DFT results

HgSiSb₂ (#160) | PBE | crystal density 6.104 g/cm3 | average nearest-neighbor distance 2.666 Å | lattice constant a 4.501 Å | c lattice constant 21.96 Å | mean bond length between the Hg site and its 4 nearest neighbours 2.786 Å
Pb₂TiSiO₆ (#123) | PBEsol | crystal density 8.716 g/cm3 | average nearest-neighbor distance 2.014 Å | lattice constant a 3.857 Å | c lattice constant 7.511 Å | mean bond length between the Si site and its 6 nearest neighbours 1.866 Å
LiTiO₂ (#141) | PBE | crystal density 4.098 g/cm3 | average nearest-neighbor distance 2.035 Å | lattice constant a 4.069 Å | c lattice constant 8.498 Å | mean bond length between the Ti site and its 6 nearest neighbours 2.061 Å; vs measured: LiTiO2 (Fm-3m): density = 3.8 g/cm³ (powder, cubic, disordered Li and Ti)
Rb₃AuO₂ (#167) | PBE | crystal density 5.106 g/cm3 | average nearest-neighbor distance 2.459 Å | lattice constant a 8.344 Å | c lattice constant 15.71 Å | mean bond length between the Rb site and its 2 nearest neighbours 2.888 Å